First-principles data

formula  space group  case  method  remark  result
gas-phase reaction Ta(OH)F4 + H2O → Ta(OH)2F3 + HF  -  -  transition-state theory with Eckart tunneling on ωB97M-V//ωB97X-D3(BJ)  this method missed its lab check on rates  log10 of the bimolecular rate constant in cm³/(molecule·s) at 100 °C (high-pressure limit) -15.6; log10 of the bimolecular rate constant in cm³/(molecule·s) at 200 °C (high-pressure limit) -15.1; log10 of the bimolecular rate constant in cm³/(molecule·s) at 300 °C (high-pressure limit) -14.8; log10 of the bimolecular rate constant in cm³/(molecule·s) at 400 °C (high-pressure limit) -14.5
Co1 Si2  Fm-3m  diffusion of interstitial F  RPBE on rescaled r²SCAN geometries  not checked against measurements; reaching this path from the most stable site may cost more  3D migration energy barrier E_m without zero-point correction 1.39 eV; E_m for 3D diffusion (incl. r2SCAN ZPE) 1.39 eV
diamond(111), with one H on each top C atom  -  ordered monolayer of the alkyne C12H5F17 (C-H* + R-C≡CH → C-CH=CHR*, R = 1H,1H,2H,2H-perfluorodecyl), 3.04 molecules per nm², 1 per cell  rev-vdW-DF2  this kind of calculation missed its lab check; such tilts were far too large  chain tilt θ_t away from the perpendicular to the surface 46 deg
amorphous oxide with a metal composition of In:Ga:Zn = 2:1:2  -  O atom (of a hydroxyl; neighbours Zn at 1.98 Å (which has 4 O), In at 2.31 Å (5 O), In at 2.49 Å (5 O); H at 0.978 Å; 0.98 Å from the defect) at interstitial H (charge -1; as a hydroxyl; nearest metals Zn at 2.4 Å, In at 2.5 Å, Zn at 2.7 Å, In at 2.9 Å and In at 3.0 Å)  HSE06 ΔSCF on r²SCAN geometries  a learned potential made the glass; it may ionize in a larger cell; metals trap two of the electrons, and in HSE06 such forms are almost never as stable as charge +1; without the cell's charged background, about 0.2 eV higher per unit of positive charge  O 1s XPS binding energy shift vs. the mean over O atoms in the defect-free film 0.92 eV